Relaxed structures from a DFT study of the reaction N-H* + In(acac)3 → N-In(acac)2* + Hacac (first ligand exchange) on β-Si3N4(0001) with 6.0 NH2 and 6.0 NH per nm²

They can include metastable forms, forms that only their symmetry keeps from distorting, and reference structures, such as a clean host or a free molecule. Many lattices were held, and may come from another functional. Learned potentials proposed many of the starting structures, and made any amorphous part.

A slab (10 C, 58 H, 1 In, 69 N, 4 O and 45 Si atoms), relaxed in r2SCAN+rVV10 with the first 60 atoms held:
187
Lattice="13.1581 0 0 -6.5791 11.3953 0 0 0 27.5" pbc="T T F"
H 10.907 0.976 6
H 6.859 1.361 6
H 1.971 1.461 6
H 4.328 4.775 6
H 0.28 5.159 6
H 8.55 5.26 6
H -2.251 8.573 6
H 6.859 8.958 6
H 1.971 9.058 6
H 4.546 1.866 6.36
H -0.657 2.727 6.36
H 9.269 3.005 6.359
H -2.033 5.664 6.36
H 5.922 6.525 6.36
H 2.689 6.803 6.359
H 4.546 9.463 6.36
H -0.657 10.323 6.36
H -3.89 10.602 6.359
N 8.772 0 7.197
Si 10.487 0.212 7.197
Si 7.731 1.379 7.197
Si 1.52 2.207 7.197
N -0.203 2.392 7.197
N 4.609 2.426 7.197
N 8.752 2.779 7.197
N 2.193 3.798 7.197
Si 3.908 4.011 7.197
Si 1.152 5.177 7.197
Si 8.099 6.006 7.197
N -1.97 6.225 7.197
N 6.376 6.191 7.197
N 2.173 6.577 7.197
N -4.386 7.597 7.197
Si -2.672 7.809 7.197
Si 7.731 8.975 7.197
Si 1.52 9.804 7.197
N -0.203 9.989 7.197
N 4.609 10.023 7.197
N -4.406 10.375 7.197
N 4.386 0 8.649
N 10.985 1.02 8.649
N 1.97 1.372 8.649
N 6.783 1.406 8.649
Si 5.059 1.591 8.649
Si -1.152 2.42 8.649
Si 9.251 3.586 8.649
N -2.193 3.799 8.649
N 4.406 4.818 8.649
N 0.203 5.205 8.649
N 8.549 5.171 8.649
Si -1.52 5.389 8.649
Si 5.427 6.218 8.649
Si 2.672 7.384 8.649
N 4.386 7.597 8.649
N -2.173 8.617 8.649
N 1.97 8.969 8.649
N 6.782 9.003 8.649
Si 5.059 9.188 8.649
Si -1.152 10.017 8.649
Si -3.908 11.183 8.649
Si 10.492 0.2 10.102
Si 7.739 1.389 10.104
Si 1.505 2.206 10.103
N -0.219 2.391 10.096
N 4.617 2.41 10.094
N 8.763 2.79 10.09
N 2.193 3.797 10.133
Si 3.915 3.996 10.105
Si 1.159 5.186 10.098
Si 8.085 6.008 10.1
N -1.962 6.214 10.094
N 6.359 6.187 10.095
N 2.183 6.586 10.086
N -4.387 7.599 10.131
Si -2.666 7.799 10.101
Si 7.737 8.989 10.102
Si 1.506 9.803 10.105
N -0.219 9.989 10.095
N 4.615 10.008 10.095
N -4.399 10.39 10.095
N 2.193 11.392 10.13
Si 9.252 3.602 11.547
Si 2.674 7.4 11.534
N 10.988 1.001 11.557
N 1.95 1.374 11.557
N 6.8 1.423 11.558
Si 5.084 1.585 11.554
Si -1.165 2.405 11.558
N -2.188 3.801 11.643
N 4.413 4.79 11.565
N 0.216 5.229 11.553
N 8.534 5.175 11.551
Si -1.506 5.389 11.556
Si 5.416 6.197 11.557
N 4.389 7.594 11.646
N -2.169 8.603 11.555
N 1.94 8.963 11.562
N 6.791 9.018 11.555
Si 5.072 9.186 11.557
Si -1.162 10.007 11.555
Si -3.912 11.198 11.558
N 4.386 0 11.65
N -0.159 2.414 12.94
N 4.565 2.443 12.936
N 8.757 2.736 12.923
N 6.419 6.217 12.942
N -2.024 6.254 12.938
N 2.225 6.478 12.912
N -0.16 10.027 12.945
N 4.552 10.05 12.938
N -4.41 10.321 12.938
Si 10.464 0.23 13.023
Si 7.729 1.38 13.035
Si 1.535 2.201 13.021
Si 3.899 4.004 13.037
Si 1.145 5.144 13.008
Si 8.115 6 13.015
Si -2.693 7.827 13.014
Si 7.72 8.958 13.015
Si 1.54 9.804 13.041
N 8.76 0.002 13.171
N 2.191 3.79 13.183
N 8.764 7.592 13.174
H 3.044 6.364 13.506
H 4.155 1.811 13.624
H 9.489 2.718 13.632
H -0.507 3.079 13.632
H -2.444 5.618 13.618
H 6.103 6.928 13.605
H 4.137 9.427 13.632
H -3.653 10.262 13.622
H -0.524 10.688 13.627
H 2.123 7.906 14.068
N 10.899 1.127 14.431
N 2.101 1.371 14.429
N 0.14 5.114 14.407
N 8.67 5.174 14.434
N -2.268 8.745 14.418
N 2.1 8.884 14.384
N 6.712 8.882 14.42
N 6.841 1.454 14.491
N 4.386 4.765 14.502
H 5.31 5.175 14.536
H -0.517 5.878 14.511
H -1.293 9.012 14.482
H 6.037 9.626 14.544
H 1.762 0.43 14.58
H 11.877 1.306 14.606
H 6.046 2.072 14.561
H 8.328 4.229 14.573
H 6.803 0.666 15.12
H 3.733 5.272 15.082
H 10.402 0.855 15.269
H 2.07 1.926 15.275
H 0.626 4.927 15.275
H 8.541 5.724 15.275
H -2.544 8.298 15.285
H 7.212 8.688 15.279
H -2.57 11.016 16.052
In 1.262 8.661 16.214
O -0.11 10.356 16.205
H 4.828 1.09 16.553
H -2.301 5.506 16.648
O -0.476 7.487 16.688
O 2.367 6.852 16.767
C 4.53 0.09 16.892
H 3.443 4.442 17.147
C -0.818 10.694 17.21
C -0.52 6.402 17.359
C 1.931 5.906 17.499
C -1.903 5.873 17.602
H 3.863 0.195 17.749
C 0.584 5.673 17.821
H -2.553 6.685 17.937
C 2.972 4.944 18
O 1.606 9.286 18.22
H -1.921 5.056 18.323
H 0.369 4.795 18.418
H 3.761 5.506 18.507
C -0.482 10.408 18.542
H 2.559 4.195 18.675
C 0.695 9.784 18.969
H -1.161 10.757 19.31
C 0.975 9.678 20.441
H 1.137 8.628 20.698
H 1.906 10.207 20.666
H 0.171 10.086 21.052
